Computed values

1. In1 Sc1 Sn1 (Cmcm): r2SCAN+rVV10 volume 22.9 Å3/atom
2. ordered K₀.₅Na₁.₅Al₂Te₃ (C2/m): r2SCAN+rVV10 density 3.78 g/cc, energy relative to competing phases 12 meV atom⁻¹, E_coh per atom 3.26 eV per atom
3. O4 Ru1 (C2/c): r2SCAN+rVV10 bulk modulus B_0 17 GPa
4. Zn2GaPN4 (I-4), (110) surface: DFT-r2SCAN (remark: may be polar) E_surf 2.28 J/m²